Simulation summary

DFT-r2SCAN predicts that Bi$_{16}$AuZr$_{15}$O$_{56}$ (P1) has a density of 7.40 g/cm³, an energy above competing phases of 42 meV/atom and a cohesive energy of 5.70 eV/atom.

DFT-r2SCAN predicts that Ca$_2$TiGeO$_6$ (P2$_1$/c) has a density of 4.59 g/cm³, an energy above competing phases of 13 meV/atom and a cohesive energy of 5.96 eV/atom.

DFT-r2SCAN predicts that NaTlCu12Al16Th2O48 (Fm-3) has a density of 6.05 g/cm³, an energy above competing phases of 21 meV/atom and a cohesive energy of 5.44 eV/atom.

DFT-r2SCAN gives IrPd$_2$Sb$_3$ (Pnma) a density of 10.51 g/cm³, an energy above competing phases of 61 meV/atom, a cohesive energy of 4.21 eV/atom and a states at Fermi level of 0.45 per eV per atom.

r2SCAN+rVV10 gives CsTeO$_2$F (Cm) a density of 5.07 g/cm³, an energy above competing phases of 61 meV/atom and a cohesive energy of 3.77 eV/atom.

DFT-PBEsol predicts that BaZr5TlN (Pmmn, no. 59) has a density of 6.94 g/cm³, an energy above competing phases of 77 meV/atom and a states at Fermi level of 1.01 per eV per atom.

r2SCAN+rVV10 gives BaHfN$_2$ (P4/nmm) a density of 8.04 g/cm³, an energy above competing phases of -111 meV/atom and a cohesive energy of 6.28 eV/atom.

r2SCAN+U+rVV10 gives alpha-VTeO$_4$ a density of 5.19 g/cm³ and an energy above competing phases of 15 meV/atom.

r2SCAN+rVV10 gives Ba$_7$Zn$_2$In$_4$Sn$_6$Br$_2$ (R$\bar{3}$m) a density of 5.67 g/cm³, an energy above competing phases of 28 meV/atom, a cohesive energy of 3.47 eV/atom and a states at Fermi level of 0.16 per eV per atom.

DFT-r2SCAN predicts that V$_3$ReC$_3$ (I$\bar{4}$3m) has a density of 8.95 g/cm³, an energy above competing phases of 78 meV/atom, a cohesive energy of 6.80 eV/atom and a states at Fermi level of 0.53 per eV per atom.

DFT-r2SCAN gives Th$_2$O$_2$Se (P$\bar{3}$m1) a density of 9.87 g/cm³, an energy above competing phases of 30 meV/atom and a cohesive energy of 7.20 eV/atom.

DFT-HSE06 gives La$_5$Ga$_3$Ti$_3$O$_{18}$ (C2/m) a density of 6.34 g/cm³ and an energy above competing phases of 37 meV/atom.

r2SCAN+rVV10 predicts that PbSb2O6-type SrSb2O6 (P-31m) has a density of 5.49 g/cm³, an energy above competing phases of -86 meV/atom and a cohesive energy of 4.87 eV/atom.

DFT-r2SCAN gives W9Si (P4/nmm) (no spin) a density of 17.99 g/cm³, a cohesive energy of 7.68 eV/atom and a states at Fermi level of 0.347 per eV per atom.

r2SCAN+rVV10 gives CsCd4As3 (P4/mmm) a density of 6.14 g/cm³, an energy above competing phases of -12 meV/atom and a cohesive energy of 2.27 eV/atom.

r2SCAN+rVV10 gives GdIn15Ge8Te48 (P1) a density of 6.14 g/cm³, an energy above competing phases of 73 meV/atom and a cohesive energy of 2.97 eV/atom.

Experiment gives NaY3SiS7 (P63) a density of 3.821 g/cm³ (hexagonal, single crystal, X-ray density). DFT-r2SCAN predicts that NaY3SiS7 (P63) has a density of 3.66 g/cm³, an energy above competing phases of 60 meV/atom and a cohesive energy of 5.09 eV/atom.

DFT-r2SCAN predicts that Pd$_2$P (Pa$\bar{3}$) has a density of 8.54 g/cm³, an energy above competing phases of 196 meV/atom, a cohesive energy of 4.17 eV/atom and a states at Fermi level of 0.57 per eV per atom.

DFT-r2SCAN predicts that Hf$_{13}$Mo$_3$N$_{16}$ (R3m) has a density of 12.95 g/cm³, an energy above competing phases of 102 meV/atom, a cohesive energy of 7.13 eV/atom and a states at Fermi level of 0.30 per eV per atom.

DFT-r2SCAN gives CaCe$_4$N$_6$ (C2/m) a density of 6.06 g/cm³, an energy above competing phases of 120 meV/atom and a cohesive energy of 5.69 eV/atom.

r2SCAN+rVV10 gives Cs$_2$RbAl$_2$AsSe$_3$ (Pnma) a density of 4.01 g/cm³, an energy above competing phases of 55 meV/atom and a cohesive energy of 3.52 eV/atom.

In the lab, CaSc2O4 (Pnma) shows a density of 3.89 g/cm³. DFT-r2SCAN predicts that CaSc2O4 (Pnma) has a density of 3.92 g/cm³, an energy above competing phases of -17 meV/atom and a cohesive energy of 6.76 eV/atom.

r2SCAN+D4 predicts that GaSiTe (R-3m) has a density of 4.67 g/cm³ and an energy above competing phases of 26 meV/atom.

DFT-r2SCAN predicts that Zr8GeSi7 (C2) has a density of 5.84 g/cm³, an energy above competing phases of 4 meV/atom, a cohesive energy of 6.09 eV/atom and a states at Fermi level of 0.23 per eV per atom.